Simulation summary

We ran PBEsol on HSE06 geometries on a complex of fluorine on the oxygen site and magnesium on the aluminum site in sapphire (aluminum(III) oxide) (charge -1, spin 1/2, about C1 symmetry, nucleus: F with 1 Al at 1.73 Å and 1 Mg at 1.94 Å, part of the defect, 2.62 Å from the atom with the most spin) (remark: this charge is never the stable one) and found that its spin-up minus spin-down electron count in the atom's Voronoi cell is 0.142 electrons.

When a complex of carbon on the oxygen site and fluorine on the oxygen site in c-diindium trioxide (charge 0, spin 1/2, about C1 symmetry, nucleus: F with 2 In at 2.16 to 2.19 Å, part of the defect, 3.0 Å from the atom with the most spin) is calculated with PBEsol on HSE06 geometries (remark: this charge is never the stable one; in a test radical the isotropic part was over 25% off the all-electron value), the ¹⁹F isotropic hyperfine interaction A_iso is -2.19 MHz and the ¹⁹F dipolar hyperfine coupling T (A∥ = A_iso + 2T) is 10.1 MHz.

When Al on Hf's site next to N on O's site in HfO2 [Pca21] (charge +1, spin 1/2, on the O site with 3 Hf at a mean 2.10 Å, about C1 symmetry, nucleus: Hf with 7 O at 2.05 to 2.27 Å, 3.06 Å from the atom with the most spin) is calculated with DD-PBE0 on HSE06 geometries (remark: the electron may be partly the host's own), the spin-up minus spin-down electron count in the atom's Voronoi cell is 0.009 electrons.

We ran transition-state theory on rev-vdW-DF2//r²SCAN+rVV10 on the reaction OMe* → O* + CH3* (ligand's decomposition on a metal; following MeOH → OMe* + H) on unpassivated Pt(111) surface (A = 1.07 nm² per surface cell) (remark: not checked against measurements; its electronic state is in doubt) and found that its log₁₀ of the first-order rate constant for barrier crossing at 100 °C, in s⁻¹ is -4.5, its log₁₀ of the first-order rate constant for barrier crossing at 200 °C, in s⁻¹ is -0.7, its log₁₀ of the first-order rate constant for barrier crossing at 300 °C, in s⁻¹ is 1.7 and its log₁₀ of the first-order rate constant for barrier crossing at 400 °C, in s⁻¹ is 3.4.